Simulation summary

compound; space group; functional; remark; enthalpy of mixing ΔH_mix from the P213 end members TiBi and TiSb [meV/atom]
Ti₂BiSb; P2₁; LDA; doubtful: it includes the strain energy of another functional's geometry; 8.486
Ti4BiSb3; R3; MS-PBEl; doubtful: it includes the strain energy of another functional's geometry; 4.722